First-principles data

With MS1, we obtain for Li2AlGaTe2Se2 (P1) (remark: doubtful: it includes the strain energy of another functional's geometry) a formation energy from the elements of -0.89 eV atom⁻¹.
Calculations on TbIr₂B₂ (Fddd, #70) with PBEsol yield a formation energy from the elements of -0.73 eV atom⁻¹.
Calculations on YAgSe2 (P212121) with PET-OMat-S (machine-learned potential) yield a formation energy from the elements of -1.23 eV atom⁻¹.
Calculations on BaSrCu₂Ge₆ (Amm2, #38) with BEEF-vdW yield a formation energy from the elements of -0.32 eV atom⁻¹.
Calculations on ZrNi5Pt3 (Imm2) with SevenNet-0 (machine-learned potential) yield a formation energy from the elements of -0.34 eV atom⁻¹.
With PBEsol+D3(BJ), we obtain for BaAg₂AlSe₄ (I222, #23) (remark: doubtful: it includes the strain energy of another functional's geometry) a formation energy from the elements of -0.77 eV atom⁻¹.
With WC, we obtain for SrLaCuSe₃ (P2₁/m, #11) (remark: doubtful: it includes the strain energy of another functional's geometry) a formation energy from the elements of -1.56 eV atom⁻¹.
With r2SCAN, we obtain for Li₂CaI₄ (C2/m, #12) a formation energy from the elements of -1.71 eV atom⁻¹.
Calculations on FePtCu2 (I-4m2) with SevenNet-0 (machine-learned potential) yield a formation energy from the elements of -0.06 eV atom⁻¹.
With vdW-DF3-opt2, we obtain for La3Ru2Cu4 (C2/m) (remark: doubtful: it includes the strain energy of another functional's geometry) a formation energy from the elements of -0.13 eV atom⁻¹.
Calculations on chalcopyrite MgSnSb₂ with SCAN (remark: doubtful: it includes the strain energy of another functional's geometry) yield a formation energy from the elements of -0.14 eV atom⁻¹.
With optB86b-vdW, we obtain for Hf₂In₅ (P4/mbm, #127) (remark: doubtful: it includes the strain energy of another functional's geometry) a formation energy from the elements of -0.16 eV atom⁻¹.
With LDA, we obtain for Ag₅Au₃ (Pmm2, #25) (remark: doubtful: it includes the strain energy of another functional's geometry) a formation energy from the elements of -0.01 eV atom⁻¹.
Calculations on PtCo₂NiGe₄ (Pm, #6) with LDA (remark: doubtful: it includes the strain energy of another functional's geometry) yield a formation energy from the elements of -0.39 eV atom⁻¹.
With PBEsol, we obtain for Cs2MgZnAg2S4 (C222) a formation energy from the elements of -0.91 eV atom⁻¹.
With r2SCAN, we obtain for Ca₂MgRh₂ (P4/mbm, #127) a formation energy from the elements of -0.38 eV atom⁻¹.
Calculations on RbLi2AsCl6 (R-3) with r2SCAN yield a formation energy from the elements of -1.59 eV atom⁻¹.
With r2SCAN, we obtain for anticotunnite Mg₂Si a formation energy from the elements of -0.11 eV atom⁻¹. In experiments on Mg2Si (cubic, Fm-3m), the formation enthalpy is -63.59 kJ/mol.
Calculations on Be₂HgZnTe₄ (P3m1, #156) with PBEsol yield a formation energy from the elements of -0.24 eV atom⁻¹.
Calculations on LuAlH5F (I4mm) with r2SCAN+D4 (remark: doubtful: it includes the strain energy of another functional's geometry) yield a formation energy from the elements of -0.84 eV atom⁻¹.
Calculations on MnFeCoPt (P4mm, #99) with TM (remark: doubtful: it includes the strain energy of another functional's geometry) yield a formation energy from the elements of -0.03 eV atom⁻¹.
Calculations on SnPbSeTe (C2) with r2SCAN yield a formation energy from the elements of -0.44 eV atom⁻¹.
With r2SCAN, we obtain for CoAg₂Cu (R3m, #160) a formation energy from the elements of 0.24 eV atom⁻¹.
Calculations on NaLiMn2Cl6 (R3) with PBEsol yield a formation energy from the elements of -1.37 eV atom⁻¹.